Simulation summary

chalcopyrite lithium indium telluride [I-42d] by perturbation theory (r2SCAN) → electronic permittivity, as AMSET was given it 6.4